crystal & space group & method & remark & result \\
\hline
orthorhombic Ga$_2$In$_2$Te$_3$S & Cmcm & HSE12s & - & calculated band gap 0.23 eV \\
rhombohedral Ag$_2$PdMg$_4$ & R$\bar{3}$m & LDA & doubtful: it includes the strain energy of another functional's geometry & formation energy -0.33 eV/atom \\